Zr$_{3}$AlC (space group Pm$\bar{3}$m), -1% biaxial strain in the (001) plane / r²SCAN / density 5.713 g cm⁻³ / mean nearest-neighbour (NN) spacing 2.429 Å / minimum first-shell coordination distance d$_{min}$ of Zr 2.237 Å / d$_{max}$ from Zr to its first coordination shell 2.270 Å / relative change in the (001) interplanar spacing 0.492 %
AmO2 (space group I41/amd) / r2SCAN-L / highest spin magnetic moment among all atomic sites 5.294 μ_B / E − E$_{fluorite}$ 209.7 meV atom⁻¹
NiAs-type AlP (space group P6$_{3}$/mmc), -0.75% biaxial strain in the (11-20) plane / r²SCAN / average DOS within approximately ±0.2 eV of the Fermi level 0.117 states/eV per atom / strain energy 1.319 meV atom⁻¹ / mean in-plane stress σ$_{∥}$ (positive = tensile) -1.783 GPa
KHgH$_{3}$ (space group Pm$\bar{3}$m) / vdW-DF3-opt2 / bulk modulus B 45 GPa
V$_{3}$WC$_{4}$ (space group P4/mmm) / HSE (remark: without LO-TO splitting) / highest optical phonon frequency at Γ 730 cm-1
Ti$_{2}$RuNiBi$_{2}$ (space group I$\bar{4}$2d) / SevenNet-0 (machine-learned potential) / minimum optical phonon frequency ω$_{min}$ at the Γ point (imaginary modes negative) 40.65 cm-1
SrMnPb (space group P4/nmm) / HISS (remark: not the ground state) / calculated VBM–CBM gap 0.00 eV
VSn$_{3}$S$_{2}$Se$_{6}$ (space group P2/m) / rev-vdW-DF2 / formation energy per atom -0.42 eV/atom